MgGa3GeN5 (C222_1) (temperature: 300) was studied in Boltzmann equation in the hybrid HSE06, where its κl,avg (HSE06, T = 300 K) equals 86.4 W/mK, its LTC in the most thermally resistive direction at 300 K from the phonon Boltzmann equation at the HSE06 level equals 72.73 W/mK, its κL anisotropy (max/min) at 300 K from the HSE06 phonon BTE equals 1.29 and its mean ratio of phonon linewidth to phonon frequency at 300 K from the Boltzmann equation with HSE06 force constants equals 0.36 %.
Mg2TiGeO6 (R3) was studied in DFT (r2SCAN), where its mass density equals 4.42 g/cm³, its energy relative to competing phases equals 30 meV atom⁻¹ and its cohesive energy (E_coh) equals 5.67 eV atom⁻¹.
Within DFT (r2SCAN), Ti2MoB (Cmcm) (remark: the magnetic order is undecided) is found to have a magnetization M of 0.0 μB/atom.
Within DFT (r2SCAN), Ca7ScAs2 (R-3m) is found to have a mass density of 2.15 g/cm³, an energy relative to competing phases of 104 meV atom⁻¹, a cohesive energy (E_coh) of 3.04 eV atom⁻¹ and a density of states at the Fermi level of 0.35 per eV per atom.
Within G0W0@r²SCAN, Li2Nb2Rh2TlIn (P-4m2) (start: r²SCAN) is found to have a lowest direct QP gap from one-shot GW starting from r2SCAN of 1.23 eV and a smallest vertical gap minus band gap by single-shot GW on r2SCAN orbitals of 0.33 eV.
Within DFT (r2SCAN), Nd2PdSi3 (P6/mmm) is found to have an incompressibility of 103 GPa.
V2MoH (I-4m2) was studied in DFT (r2SCAN), where its electrical resistivity of a square nanowire 8 nm wide at 300 K (r2SCAN) equals 25.9 μΩ·cm.
ScTe2 (P-3m1) was studied in r²SCAN+D4, where its incompressibility equals 26 GPa.
Li3CoTa2O8 (C2/m) was studied in r²SCAN+rVV10, where its magnetization M equals 0.0 μB/atom.
Within r²SCAN+rVV10, BeZn3Al4Sb4Te4 (Pm) is found to have a formation energy of -0.4 eV atom⁻¹.
Ra2Pd2Au (Cmce) was studied in DFT-PBEsol, where its mass density equals 10.73 g/cm³, its energy relative to competing phases equals 20 meV atom⁻¹ and its density of states at the Fermi level equals 0.59 per eV per atom.
Within hybrid DFT (HSE06), TlHg3Cd3GeSb3Se12 (R3) is found to have a calculated electronic band gap of 2.4 eV.
Within r²SCAN+U+rVV10, Zr2TiCl6 (P6_3/m) is found to have a magnetization M of 0.0 μB/atom.
Within r²SCAN+rVV10, potassium pentavanadate (P-1) is found to have a formation energy of -2.5 eV atom⁻¹.
TlSbSiO5 (R-3) was studied in r²SCAN+rVV10, where its formation energy equals -2.0 eV atom⁻¹.
PtInAs (F-43m) was studied in r²SCAN+rVV10, where its mean atomic volume equals 20 Å³/atom.